Calculated properties

Q: What does r2SCAN+rVV10 give for the reaction O-H* + Ru(chd)(CO)3 → O-Ru(CO)3(chd·H)* (Ru(chd)(CO)3 = tricarbonyl(1,3-cyclohexadiene)ruthenium) on β-Si3N4(0001) surface with OH and NH densities of 6.0 and 6.0 nm⁻², respectively (1.50 nm² cell) (remark: this method missed its lab check on barriers; a lower path may exist; the slab has a lower form)?
A: The ΔE‡ (from the adsorbed state) is 1.23 eV and the saddle-point energy relative to the isolated reactants is 0.54 eV.

Task: estimate the harmonic transition-state theory on rev-vdW-DF2 result for the reaction Ir(CH2CHCH2)(CO)* → Ir(CH2CHCH2)* + CO* on Si-terminated IrSi(011) (axes b < a < c) (remark: this method missed its lab check on barriers; the barrier may be too low, as DFT didn't follow the whole path).
Answer: log10 of the forward rate constant in s⁻¹ at 200 °C 4.0, log10 of the forward rate constant in s⁻¹ at 300 °C 5.6, log10 of the forward rate constant in s⁻¹ at 400 °C 6.7 and log10 kb (s⁻¹ per site, unit coverages) at 300 °C 7.5